DFT results

InGaZnO$_{4}$ in the amorphous phase, interstitial H (charge 0; as H on metal; nearest metals Zn at 2.0 Å, Ga at 2.3 Å, Ga at 2.5 Å, Zn at 2.6 Å and Zn at 2.7 Å) by DFT (r2SCAN) (remark: not checked against measurements; a learned potential made the glass; the structure isn't a minimum in HSE06; this form is never the stable one in HSE06) => standard deviation of the whole ESR pattern from In, Ga and H hyperfine splittings 20.7 mT, standard deviation of the whole ESR pattern from In, Ga and H hyperfine splittings (without the nucleus that adds most) 4.3 mT, participation ratio of the spin (as a share of a cell of about 170 atoms) 0.027